Simulation summary

Task: estimate the r2SCAN meta-GGA result for CaFeIn3O4 (Pmmn) (remark: the magnetic order is undecided).
Answer: max. atomic moment 2.86 μ_B, magnetization 0.23 T, abs(P(E_F)) 11 % and energy change from FM to the most stable non-FM ordering 0.0 meV per magnetic atom

Task: estimate the r2SCAN meta-GGA result for FeCuGa (Cmcm).
Answer: max. atomic moment 2.82 μ_B, magnetization 0.00 T, abs(P(E_F)) 0.00 % and energy change from FM to the most stable non-FM ordering -66 meV per magnetic atom

Task: estimate the r2SCAN meta-GGA result for KTl3Co8S8 (P4/mmm).
Answer: max. atomic moment 2.18 μ_B, magnetization 0.00 T, abs(P(E_F)) 0.00 % and energy change from FM to the most stable non-FM ordering -6 meV per magnetic atom

Task: estimate the r2SCAN meta-GGA result for CeVO4 (C2/m) (remark: the magnetic order is undecided).
Answer: max. atomic moment 0.62 μ_B, magnetization 0.13 T and energy change from FM to the most stable non-FM ordering 0.0 meV per magnetic atom